r²SCAN+rVV10 run on amorphous HfO2 with 6.7 OH per nm², reaction [C3H7O]* + Hf(NMe2)4 → NMe2* + [C3H7O]Hf(NMe2)3 (Hf(NMe2)4 = tetrakis(dimethylamido)hafnium) at a full inhibitor layer of isopropanol (bound by iPrOH + OH* → C3H7O* + H2O; 5.0 per nm²), less one molecule per cell,, 1.19 nm² cell (remark: not checked against measurements; one patch of a glass that a learned potential made) finished: adsorbed-product state energy with respect to the isolated reactants = -0.17 eV, overall reaction energy, separated reactants to separated products = 0.50 eV
r²SCAN+rVV10 run on bare TiN(100) slab, reaction [C4H6O2]H* + RuO4 → [C4H6O2]ORuO2(OH)* at a full inhibitor layer of butanoic acid (bound by nPrCOOH → C4H7O2* + ½ H2; 5.6 per nm²), A = 1.78 nm² per cell (remark: an unconfirmed saddle) finished: d(H–O) of the reacting pair at the TS = 0.99 Å, d(C–O) of the reacting pair at the TS = 2.14 Å, d(C–H) of the reacting pair at the TS = 2.07 Å
transition-state theory on rev-vdW-DF2//r²SCAN+rVV10 run on clean W(110), reaction [C11H26NSi]* + Hf(NMe2)4 → NMe2* + [C11H26NSi]Hf(NMe2)3* (Hf(NMe2)4 = tetrakis(dimethylamido)hafnium) at a full inhibitor layer of (dimethylamino)dimethyl(octyl)silane (bound by SiMe2(nOct)(NMe2) → SiC11H26N* + CH3*; 1.3 per nm²), cell footprint 1.48 nm², gas pressure set to 10 Pa (remark: not checked against measurements; from a constrained structure, not a true saddle; its electronic state is in doubt; the final products' energy is unknown; with estimated vibrations) finished: log10 of the net turnover frequency in s⁻¹ at 150 °C, neglecting competing reactions = -31.6, log10 of the net turnover frequency in s⁻¹ at 250 °C, neglecting competing reactions = -26.9, log10 of the net turnover frequency in s⁻¹ at 350 °C, neglecting competing reactions = -23.6
r²SCAN+rVV10 run on Cl-covered Cu(100) (θ = 0.5 ML, fourfold hollow, c(2×2)), RuO4 adsorbed, A = 1.01 nm² per cell finished: dipole moment change per cell upon adsorption (positive end outward = positive) = -0.27 e Å, ΔΦ_ads = 0.48 eV, ZPE correction to the adsorption energy = 0.00 eV, adsorption entropy ΔS_ads at 250 °C and 1 bar, harmonic approximation = -130 J/(mol K)